* K2CdZnAs2 (P-6m2): PET-OMat-S (machine-learned potential) c44 11.39 GPa